First-principles data

Q: What does PBEsol give for Ba₂F₅Fr [I4/mmm] (in the unit cell of FrPb₂F₅) (remark: without LO-TO splitting)?
A: The highest zone-center phonon is 369 cm⁻¹.

Task: estimate the HSE06 result for AuCuGaLa [R3m].
Answer: formation energy -0.54 eV per atom

Task: estimate the HSE06 result for perovskite LaLuO₃.
Answer: theoretical band gap 6.36 eV
In the lab, it shows an optical gap of 5.6 eV (perovskite).

Task: estimate the HSE06 result for In2BBi3 [Cm].
Answer: lowest optical phonon at the zone centre (negative if imaginary) 11.55 cm⁻¹